Simulation summary

## hexagonal Mn3N (P6322)
r²SCAN results
largest atomic moment: 3.14 μB
magnetisation: 0.00 T
size of the spin polarisation at Fermi level: 0.00 %
lead of parallel spins over the best other order: -102 meV per magnetic atom